zinc blende Ge<sub>0.5</sub>Si<sub>0.5</sub>, strontium atom occupying a silicon lattice site, ordered model, neutral, Sr relaxed off the site, like an interstitial beside a vacancy by r2SCAN meta-GGA (remark: rough, as its electronic state depends on the k-points; rough, as an atom is too loosely held to be harmonic; sensitive to a small gap between the defect's levels) -> k<sub>stretch</sub>(Sr–Ge) for the 2 nearest Ge neighbouring Sr or its starting site 5.0 eV/Å², longitudinal spring constant between strontium and its 3rd through 4th nearest germanium atoms among the neighbors of its relaxed and initial positions 3.9 eV/Å²
amorphous InGaZnO<sub>4</sub> capped with amorphous SiO<sub>2</sub>, O atom (bonded to 2 Si at 1.63 Å with an angle of 131°; 4.9 Å from the defect's centre; 5.5 Å into the amorphous SiO2 from the other interface) at an O vacancy (charge 0; 3.0 Å into the amorphous SiO2 from the interface) in a stack by r²SCAN ΔSCF on HSE06 geometries (remark: atoms' shifts narrowly missed their lab check; one small model of the interface; includes this model's interface dipole) -> O 1s BE shift (reference: mean peak position inside the amorphous InGaZnO<sub>4</sub>, defect absent) 1.53 eV
AlN(10-10) fully covered with Al-NH<sub>2</sub> and N-H groups (one NH<sub>2</sub> per top Al, one H per top N), Al atom (in C3H10AlN2O; bonded to O and N, and to 3 N of the surface) of the adsorbed product of the step N-AlMe(OiPr)* + N2H4 → N-Al(OiPr)(NHNH2)* + CH4 (earlier: AlMe2(OiPr) monomer binds at N-H and loses Me as CH4), coverage 1.08 per nm² by HSE06 ΔSCF on r²SCAN+rVV10 geometries (remark: its lab check passed, but had no case like this; its calibration, in a metal, may not carry over; the product may have lower forms) -> E<sub>B</sub>(Al 2p3/2) (adsorbate-free surface E<sub>vac</sub> = 0, calibrated to one experimental line) 77.61 eV
amorphous In-Ga-Zn-O (In:Ga:Zn = 3:2:1), Ga atom (bonded to 4 O; 3.44 Å from the defect) at an O vacancy holding one H (charge +1; as H on metal; the missing O was bonded to 2 In and 2 Ga; nearest metals Ga at 1.8 Å, Ga at 2.1 Å, In at 2.5 Å, In at 2.6 Å and In at 3.6 Å) by LAK on r²SCAN geometries (remark: such values missed their lab check; a learned potential made the glass) -> ⁷¹Ga quadrupolar coupling constant C_Q 17.5 MHz
layered hexagonal Al<sub>0.75</sub>Sc<sub>0.25</sub>N, held flat, with Si substituted on 6.25% of cation sites and 2.08% of cation sites left vacant for charge compensation, clamped to the wurtzite phase's (0001) plane at +1% biaxial strain, one quasi-random Al32Sc12Si3N48 cell by DFT (PBEsol) (remark: not checked against measurements) -> lattice parameter a 3.251 Å, unit-cell dimension along the c axis 4.422 Å
α-cristobalite SiO<sub>2</sub>(101) slab bearing 4.9 single silanols (≡Si-OH) per square nanometer of surface, band of the O-H stretch of weakly hydrogen-bonded OH bonded to B (one mode per cell) at the reacting site before the step B-O-H* + HfCl4 → B-O-HfCl3* + HCl (earlier: BCl3 binds at O-H and loses Cl as HCl, then H2O replaces the grafted group's Cl with OH, releasing HCl (twice)), 1.6 nm² cell by r²SCAN+rVV10 -> average length of the stretching bonds 0.967 Å, bond-parallel Cartesian force constant k<sub>∥</sub> between the two bonded atoms 47.1 eV/Å², H···O hydrogen bond distance 2.39 Å
ZrSiO<sub>4</sub> (#141), defect pair of a fluorine atom occupying an oxygen lattice site and a phosphorus atom occupying a silicon lattice site, charge -1, spin 1/2, about C1 symmetry, nucleus: Zr with 7 O at 2.14 to 2.33 Å and 1 F at 2.18 Å, with the most spin by DD-PBE0 on HSE06 geometries (remark: not checked against measurements; this charge is never the stable one) -> quadrupole interaction constant eQV_zz/h for zirconium-91 -26.7 MHz
gaseous RhH(PH2)Cl3 by PW6B95-D3(BJ)//ωB97X-D3(BJ) (remark: a ground state's spin is unsure; a species has a lower, rearranged form) -> spin-splitting energy E(S = 1) − E(S = 0) 2.2 kJ/mol